Simulation summary

## alpha-quartz GeO2 (space group P3_121), F on the O site complexed with Y on the Ge site, lowest-energy structure taken separately for each charge
DFT (r2SCAN) results
remark: not checked against measurements
Ω_rel for q = +1 with E_F at the valence-band maximum: 8.8 Å^3
ΔV_rel (q = +1, E_F = E_C): 15.5 Å^3

## pre-reactive complex for the oxidative addition reaction PtCl2(CO) + PH3 → PtH(PH2)Cl2(CO) in the gas phase, calculated as a singlet
ωB97M-V//ωB97X-D3(BJ) results
remark: not checked against measurements
ΔH(298 K) relative to separated reactants: -193.4 kJ/mol

## quartz (O2Si) (space group P3_221), Zr on the Si site complexed with the K interstitial, charge +1, atom: K with 8 O at 2.43 to 2.96 Å and 5 Si at 2.99 to 3.13 Å, part of the defect
r²SCAN ΔSCF results
remark: such values missed their lab check, which had only other elements
K 2p BE shift referenced to the K_i defect with charge +1: -0.11 eV
initial-state contribution to the K 2p core-level shift relative to interstitial K in charge state +1: -0.07 eV
K 2p XPS shift due to final-state effects (referenced to interstitial potassium in the +1 charge state): -0.04 eV

## the reaction HCl* → Cl* + H* on Si-terminated IrSi(011) (axes b < a < c) precovered with 10.2 P per nm², 1.57 nm² cell
rev-vdW-DF2 results
remark: the surface itself rearranges
transition-state Cl–H bond length for the bond being broken: 1.57 Å
modulus of the imaginary harmonic frequency of the transition structure on a rigid slab: 699 cm-1
net Bader charge of the adsorbate at the transition state: -0.27 e
ZPE difference between transition state and initial state: -0.09 eV

## zinc blende Al0.67Sc0.33N with Ca on 2.08% of the cation sites and Si on 2.08% of the cation sites, stress-free, one quasi-random Al30Sc16SiCaN48 cell
HSE06 on r²SCAN+rVV10 geometries results
remark: not checked against measurements
relative energy (wurtzite phase = 0): 113.1 meV per formula unit

## Ga-Zn-O in the amorphous phase (Ga:Zn at. ratio 5:1), O atom (bonded to 2 Ga and 1 Zn; 3.06 Å from the defect) at interstitial H (charge +1; as a hydroxyl; nearest metals Ga at 2.4 Å, Ga at 2.5 Å, Ga at 2.7 Å, Ga at 3.1 Å and Ga at 3.4 Å)
DFT (r2SCAN) results
remark: not checked against measurements; a learned potential made the glass; includes a lasting rearrangement of the glass; without the cell's charged background, about 0.2 eV higher per unit of positive charge; with the core hole its sign may differ
initial-state ΔBE(O 1s) vs. the O mean in the defect-free film: 0.26 eV
ΔE_B(O 1s, initial state) with respect to the same site in the defect-free cell: -0.01 eV

## the reaction HCOOH* → HCOO* + H* on Rh(111) precovered with 3.0 PF3 per nm², 1.01 nm² cell
rev-vdW-DF2 results
remark: this method missed its lab check on clean surfaces' barriers; the clean surface's value is doubtful
transition-state destabilisation relative to the clean surface, both energies referenced to the gas (positive = less stable): -0.03 eV

## the reaction Al(EtCp)Cl2* → AlCl2* + (EtCp)* on Al/Ir-terminated IrAl(110)
rev-vdW-DF2 results
remark: this method missed its lab check; an adsorbate's ring lies on the surface, and has nearly left its metal
reaction barrier measured from the adsorbed reactant: 0.64 eV

## In-Ga-O in the amorphous phase (In:Ga at. ratio 2:1), O atom (bonded to 2 In and 1 Ga; 2.91 Å from the defect) at an O vacancy holding two H (charge 0; as two H on metals; the missing O was bonded to 2 In and 2 Ga; nearest metals Ga at 2.0 Å, Ga at 2.0 Å, In at 2.6 Å, In at 2.6 Å and Ga at 3.5 Å)
HSE06 on r²SCAN geometries results
remark: such values missed their lab check; a learned potential made the glass
¹⁷O QCC (C_Q): 5.69 MHz

## a single Bi adatom on monolayer MoSe2
r²SCAN+rVV10 results
adatom–Se bond length (shortest) at the lowest-barrier diffusion transition state: 3.56 Å
perpendicular height at the transition state for the most favourable hop, referenced to the clean surface's highest atom: 3.12 Å
atoms-in-molecules (AIM) charge at the saddle point of the minimum-barrier hop: 0.10 e
magnitude of the adatom's Hirshfeld magnetic moment (spin only) at the easiest hop's transition state: 2.62 Bohr magnetons

## In-Ga-O in the amorphous phase (In:Ga at. ratio 1:1), In atom (with a share of the trapped electrons; neighbours O at 2.08, 2.10, 2.12 and 2.19 Å; nearest metal In at 3.00 Å; 1.97 Å from the defect) at an O vacancy (charge 0; the missing O was bonded to 3 In and 1 Ga; nearest metals In at 1.6 Å, In at 2.0 Å, Ga at 2.4 Å, In at 2.4 Å and In at 3.7 Å)
LAK on r²SCAN geometries results
remark: such values missed their lab check, which had only other elements; a learned potential made the glass
¹¹⁵In nuclear quadrupole coupling constant (C_Q): 193 MHz
asymmetry parameter η of the electric field gradient tensor: 0.81

## a 5-atom Bi cluster on Ir(111), lowest form found, unreacted with the surface
r²SCAN+rVV10 results
remark: this method missed its lab check; a larger cell may hold a lower, longer shape
energy gain per atom on clustering of isolated adatoms (positive if clustering is favourable): -0.17 eV
adatom detachment energy (one atom, final state an isolated adatom): -0.28 eV
average binding energy per atom of the supported cluster, free-atom reference (positive = bound): 4.22 eV
fragmentation energy into adsorbed clusters of 3 and 2 atoms: -0.47 eV